{"compound": "Si", "space_group": "Fd-3m", "system": "interstitial B at the perfect 60° dislocation, Burgers vector 1/2⟨110⟩, line along ⟨110⟩, glide plane (111), core structure: glide set, with a 5/7 ring and its core atoms paired along the line, one defect per 15.4 Å of line", "method": "dielectric-dependent r2SCAN hybrid on r2SCAN geometries", "remark": "the same calculation in r2SCAN missed its lab check", "defect–dislocation binding energy at midgap EF, q = -1 at the core and q = +1 in the bulk, positive for attraction [eV]": 2.33}
{"compound": "self-trapped holes (a peroxide at charge +2) in amorphous In-Ga oxide (In:Ga = 1:1)", "system": "on atoms within a few Å of an O site at the top of the valence band, originally bonded to Ga at 1.88 Å, In at 2.06 Å, In at 2.08 Å", "method": "HSE06 (relaxed in HSE06)", "remark": "a learned potential made the glass; not checked against measurements, and a related check on crystals missed; one site in one model", "effective electron–electron correlation energy U [eV]": -0.10}
{"compound": "the aqueous cleavage of the Si-O bond of Si(CH3)2(OH)-OSiH3 (a cluster model of a low-k organosilicate) by OH⁻", "system": "3 further explicit waters, etchant at 1 mol/L, associative path", "method": "ωB97M-V/SMD//B3LYP-D4", "remark": "this method missed its lab check", "complexation free energy at 25 °C (reactant complex minus separated reactants) [kJ/mol]": -3.2, "ΔG of TS1 for Si-O bond formation at 25 °C with respect to the separate reactants [kJ/mol]": 58.1, "Gibbs free energy of the intermediate (adduct) relative to the separated reactants at 25 °C [kJ/mol]": 46.5, "relative free energy of TS2 at 25 °C (Si-O cleavage, separated reactants taken as zero) [kJ/mol]": 53.0, "relative Gibbs energy of the post-reaction complex (25 °C, separated reactants as zero) [kJ/mol]": -2.4}
{"compound": "the aqueous oxidation of the Ge-Si bond of Ge(OH)2F-SiH3 (a cluster model of SiGe) by H2O2", "system": "3 further explicit waters, etchant at 1 mol/L, multistep oxidation", "method": "r2SCAN-D4/SMD//B3LYP-D4", "remark": "this method missed its lab check; the change with temperature is unreliable; ωB97M-V's barriers for Ge and SiGe are far above those from measured etch rates", "log10(k_Eyring/s⁻¹) per bond at 80 °C with 1 mol/L etchant": 6.1}
{"compound": "hexagonal GaN (gallium nitride)", "space_group": "P63mc, no. 186", "system": "S_N at an a-type edge threading dislocation, Burgers vector 1/3⟨11-20⟩, line along [0001], glide plane (1-100), core structure: 5/7 ring, one defect per 10.4 Å of line", "method": "dielectric-dependent r2SCAN hybrid on r2SCAN geometries", "remark": "the same calculation in r2SCAN missed its lab check in Si", "segregation energy to the dislocation for charge state +1, sign chosen so that positive means attraction [eV]": 1.77}
{"compound": "decomposition of *Mo(C6H6)2 to *Mo(C6H6) and *C6H6 on NH-modified Mo(110) (NH coverage 4.6 nm⁻²)", "system": "A = 1.75 nm²", "method": "rev-vdW-DF2", "remark": "this method missed its lab check on clean surfaces' barriers; the clean surface's value is doubtful; the saddle is mainly another motion than the bond's breaking; it binds differently on the clean surface", "TS energy shift, covered minus clean surface, gas-referenced [eV]": 1.68}
{"compound": "gas-phase reaction Si(NEtMe)4 + NH3 → Si(NH2)(NEtMe)3 + HNEtMe", "method": "ωB97M-V//PBE0-D3(BJ)", "remark": "not checked against measurements", "enthalpy change of the reaction at 298 K [kJ/mol]": 9.8, "Gibbs free energy change of the reaction at 298 K and 1 bar [kJ/mol]": -4, "Gibbs free energy change of the reaction at 500 K and 1 bar [kJ/mol]": -14, "Gibbs free energy change of the reaction at 700 K and 1 bar [kJ/mol]": -25}
{"compound": "sapphire (alumina)", "system": "(H_i + N_O) complex, charge +1, C1 symmetry, local vibrational mode: the 2nd highest of 2, a bend or wag of H across its bond to N", "method": "PBEsol at r2SCAN's lattice", "harmonic vibrational frequency [1/cm]": 1145}